formula	system	method	remark	result
Ag substituting for Si at the (112)[1-10] symmetric tilt grain boundary in C11b MoSi2	one solute atom per 0.82 nm²	GGA-PBEsol	not checked against measurements; a lower, rearranged form isn't counted	Δ(2γ_int) per solute atom in the Rice-Wang model, solute at its most stable site on either fracture surface (negative = embrittling) -0.88 eV
isolated system of one neutral zinc atom and one neutral gold atom	lowest unrestricted SCF solution located	scalar-relativistic ωB97M-V	unlike r2SCAN's	2M_S at R = 0.45 Å 1